Simulation summary

Q: What does RPBE on rescaled PBEsol geometries give for (110) cleavage with Cu replacing Fe atoms at the fracture plane in Fe (space group Im-3m) (Γ_Cu = 4.55 nm⁻² (1 per 4 primitive 2D cells), cell charge q = 0, cleaved between atomic planes spaced by 1.97 Å) (remark: not checked against measurements)?
A: The W_sep(with Cu) − W_sep(pure) per Cu atom for rigid cleavage is -0.67 eV, the maximum traction under rigid separation (estimated at the PBEsol peak-traction opening) is 26.7 GPa and the relative shift of the maximum traction from the pure-crystal value, estimated at the opening of maximum traction in PBEsol is -11.4 %.